Crystal; Symmetry; Functional; Current spin polarisation (positive for majority spin) [%]; Smallest principal plasma frequency [eV]; ħω_p (largest principal component) [eV]; ρλ product [10⁻¹⁶ Ω m²]; Best-axis ρλ product [10⁻¹⁶ Ω m²]; Resistivity times electron mean free path along the axis where the product is largest [10⁻¹⁶ Ω m²]
MnP-type PtGe; Pnma; r²SCAN; 0.00; 4.29; 4.94; 18.4; 16.3; 20.7
PaRuGe; Cmcm, orthorhombic; r²SCAN; 0.00; 1.75; 3.11; 20.0; 14.0; 39.7
BaSr4Ca; P-3m1, trigonal; r²SCAN; 0.00; 2.01; 2.25; 35.5; 28.0; 40.9
AuBe2; P63/mmc; r²SCAN; 0.00; 3.42; 3.71; 25.1; 22.2; 26.8